At the MACE-MPA-0 (machine-learned potential) level, a (001) slab of rutile HfO₂ (film 9.6 angstroms in thickness) shows a surface formation energy of 1.77 J/m². At the PBE+D3 level, the (111) surface of delta′-LiAl3 in Pm-3m (11.6 Å film) (remark: doubtful: it includes the strain energy of another functional's geometry) shows a surface formation energy of 1.09 J/m². At the DFT (PBEsol) level, a (0001) slab of hcp Cd (film 10.6 angstroms in thickness) shows a surface formation energy of 0.36 J/m². In experiments on Cd (phase not stated), the mean surface energy is 0.67 J/m² (573 K). According to DFT (PBE), a (010) slab of monoclinic TaNbSe₃ in P2₁/m, No. 11 (film 3.4 angstroms in thickness) has a surface formation energy of 0.59 J/m². At the DFT (PBE) level, the (11-20) surface of CoAg in P-6m2 (4.1 Å film) shows a surface formation energy of 1.14 J/m². At the optB88-vdW level, a (100) slab of orthorhombic WAl₂ in Cmmm, No. 65 (film 7.3 angstroms in thickness) (remark: doubtful: it includes the strain energy of another functional's geometry) shows a surface formation energy of 1.77 J/m². At the DFT (PBEsol) level, the (11-20) surface of TiWTaC3 in P3m1 (4.6 Å film) shows a surface formation energy of 3.54 J/m². According to DFT (PBEsol), a (100) slab of orthorhombic In₃NPAs in Imm2, No. 44 (film 8.0 angstroms in thickness) has a surface formation energy of 0.61 J/m². According to DFT (PBEsol), a (112̄0) slab of hexagonal MgBC in P6̄m2, No. 187 (film 4.3 angstroms in thickness) has a surface formation energy of 1.78 J/m². According to SevenNet-0 (machine-learned potential), a (010) slab of FeB-type YNi (film 6.1 angstroms in thickness) has a surface formation energy of 1.09 J/m². According to DFT (PBEsol), the (110) surface of TiPdSi in F-43m (6.2 Å film) has a surface formation energy of 2.24 J/m². At the PET-OMat-S (machine-learned potential) level, a (100) slab of monoclinic CrFe₄ in C2/m, No. 12 (film 5.7 angstroms in thickness) shows a surface formation energy of 2.74 J/m². At the DFT (PBE) level, a (110) slab of orthorhombic FeCoPd₂ in Pmmm, No. 47 (film 8.8 angstroms in thickness) shows a surface formation energy of 1.55 J/m². According to optB88-vdW, the (100) surface of NbP in I41md (8.4 Å film) (remark: doubtful: it includes the strain energy of another functional's geometry) has a surface formation energy of 2.84 J/m². According to DFT (PBE), a (112̄0) slab of trigonal ordered Cd₀.₅Zn₀.₅O in P3m1, No. 156 (film 6.9 angstroms in thickness) has a surface formation energy of 0.62 J/m². At the DFT (LDA) level, the (010) surface of SnSiO4 in Cmmm (9.7 Å film) (remark: doubtful: it includes the strain energy of another functional's geometry) shows a surface formation energy of 1.59 J/m². At the DFT (r2SCAN) level, a (110) slab of InP (film 16.6 angstroms in thickness) shows a surface formation energy of 0.72 J/m². Experiment gives it a surface energy of 0.86 J/m² ((110) face, fracture surface energy). At the DFT (PBEsol) level, a (001) slab of face-centered cubic Mg (film 11.3 angstroms in thickness) (remark: doubtful: it includes the strain energy of another functional's geometry) shows a surface formation energy of 0.76 J/m². As measured, Mg (P63/mmc) has a mean surface energy of 0.79 J/m². According to EAM (force field), the (001) surface of Ag in Fm-3m (8.1 Å film) has a surface formation energy of 0.98 J/m². In the lab, Ag (Fm-3m) shows a mean surface energy of 1.14 J/m² (crystal-vapour). At the DFT (PBE) level, a (110) slab of tetragonal PbBi in P4/mmm, No. 123 (film 7.5 angstroms in thickness) shows a surface formation energy of 0.35 J/m². According to PW91, the (001) surface of Au2Cu3 in C2/m (16.7 Å film) (remark: doubtful: it includes the strain energy of another functional's geometry) has a surface formation energy of 1.43 J/m². Experimentally, Cu0.6Au0.4 (alloy) has a mean surface energy of 0.93 J/m² (1123 K). According to PET-OMat-S (machine-learned potential), a (110) slab of tetragonal CrTiHfN₃ in I4mm, No. 107 (film 4.3 angstroms in thickness) has a surface formation energy of 1.04 J/m². At the DFT (PBE) level, the (100) surface of Na5SrCaP3 in I-4m2 (7.4 Å film) (remark: doubtful: the cell's symmetry or starting geometry may have kept it from a lower structure) shows a surface formation energy of 0.47 J/m². At the optB88-vdW level, a (101̄0) slab of trigonal Pd₃CuSn₄ in P3̄m1, No. 164 (film 10.7 angstroms in thickness) (remark: doubtful: it includes the strain energy of another functional's geometry) shows a surface formation energy of 1.03 J/m². According to PET-OMat-S (machine-learned potential), a (001) slab of bronze-phase TiO₂ (film 12.5 angstroms in thickness) has a surface formation energy of 0.39 J/m². In experiments on TiO2 (rutile, P42/mnm), the mean surface energy is 2.2 J/m² (anhydrous surface). At the revPBE level, a (001) slab of monoclinic FePtSi₂ in P2₁, No. 4 (film 9.3 angstroms in thickness) (remark: doubtful: it includes the strain energy of another functional's geometry) shows a surface formation energy of 1.32 J/m². At the DFT (PBE) level, a (112̄0) slab of hexagonal WN in P6̄m2, No. 187 (film 4.3 angstroms in thickness) shows a surface formation energy of 1.89 J/m². According to DFT (PBEsol), a (100) slab of tetragonal RuPdNiSi₆ in I4mm, No. 107 (film 3.9 angstroms in thickness) (remark: doubtful: it includes the strain energy of another functional's geometry) has a surface formation energy of 1.44 J/m². At the PET-OMat-S (machine-learned potential) level, a (010) slab of orthorhombic PdNiSi₂ in Pmmn, No. 59 (film 4.9 angstroms in thickness) shows a surface formation energy of 1.25 J/m². According to DFT (PBE), a (112̄0) slab of hexagonal CaEu in P6̄m2, No. 187 (film 11.7 angstroms in thickness) has a surface formation energy of 0.51 J/m². According to PBE+D4, the (110) surface of BaSrF2Cl2 in Imma (4.3 Å film) (remark: doubtful: it includes the strain energy of another functional's geometry) has a surface formation energy of 0.37 J/m². At the DFT (r2SCAN) level, the (110) surface of VTaC2 in P4/mmm (8.7 Å film) (remark: doubtful: it includes the strain energy of another functional's geometry) shows a surface formation energy of 1.44 J/m².